When ZrO₂ (zirconia) in P4₂/nmc, tetragonal is calculated with PBE (remark: doubtful: it includes the strain energy of another functional's geometry), the formation energy per atom is -3.41 eV per atom. In the lab, ZrO2 (baddeleyite, P21/c) shows a formation enthalpy of -258.2 kcal/mol.
We ran HSEsol on a nanosheet of ZrSSe and found that its ionization energy is 6.47 eV.
We ran LDA on a nanosheet of ordered Sb₂Se₀.₅Te₂.₅ in C2/m, monoclinic (2 monolayers) and found that its cleaving energy is 0.36 J m-2.
When the (101) facet of TlGaTe₂ (thallium gallium telluride) in I4/mcm, tetragonal (film 10.5 angstroms in thickness) is calculated with PBE (remark: doubtful: it includes the strain energy of another functional's geometry), the surface formation energy is 0.27 J m-2.
When the ordered Ge₀.₇₅Sn₀.₂₅ (010) surface in P2₁/m, monoclinic (d_slab = 4.1 Å, hydrogen termination) is calculated with vdW-DF2, the ionization energy is 5.62 eV.
We ran r2SCAN on an O atom occupying a N lattice site (ON) (4-fold site) in AlBN₂ in Pm, monoclinic (site fraction 1/16) and found that its substitution energy is -1.14 eV.
We ran PBE on the (010) surface of SnGeSTe in Cm (4.2 Å film) and found that its mean distance to the closest neighbouring atom is 2.613 Å, its separation of the film's two opposite outermost atomic planes is 2.103 Å and its shortest interatomic distance is 2.489 Å.
We ran AM05 on the TiMoN₂ (101̄0) surface in P3̄m1, trigonal (film 9.8 angstroms in thickness) (remark: doubtful: it includes the strain energy of another functional's geometry) and found that its surface formation energy is 2.30 J m-2.
When the Cs₂PdI₆ (100) surface in I4/mmm, tetragonal (film 13.8 angstroms in thickness) is calculated with r2SCAN, the electron affinity (EA) is 5.44 eV.
When Ca3GaAl2Sb in Imm2 is calculated with SevenNet-l3i5 (machine-learned potential), the bulk modulus B0 is 39 GPa.
When ordered Al₀.₁₂₅Ga₀.₈₇₅As₀.₅Sb₀.₅ in P3m1, trigonal is calculated with PBEsol, the E_mix (ref. Ga₂AsSb and Al₂AsSb, both P3m1) is 7.270 meV/atom.
We ran PBEsol on the CdAl₂SnSb₄ (010) surface in Cm, monoclinic (film 11.2 angstroms in thickness) and found that its mean distance to the closest neighbouring atom is 2.692 Å, its separation of the film's two opposite outermost atomic planes is 9.898 Å and its shortest interatomic distance is 2.631 Å.
When the (010) facet of Ge₂Sb₂Te₅ (GST) in Cm, monoclinic (film 12.0 angstroms in thickness) is calculated with PBEsol, the electron affinity (EA) is 4.19 eV.
We ran PBE on the (11-20) surface of AgCrS2 in R3m (3.5 Å film) and found that its theoretical VBM–CBM gap is 0.00 eV.
We ran LDA on MnSnH3 in Cmcm and found that its formation energy per atom is 0.01 eV per atom.
When the ordered MgS₀.₅Se₀.₅ (112̄0) surface in P3m1, trigonal (film 10.3 angstroms in thickness) is calculated with HSEsol, the electron affinity (EA) is 3.12 eV.